With r2SCAN, we obtain for hafnium thallium carbide (Hf2TlC) [#194] an elongation of the equilibrium crystal shape of 1.02, a Wulff shape flatness of 1, a dominant facet family's share of the equilibrium crystal shape (ECS) area of 40 %, a surface energy weighted by Wulff facet area fractions of 1.935 J/m2, an E_f of a 5 nm nanoparticle of -0.448 eV per atom and a particle sphericity from the Wulff construction of 0.94.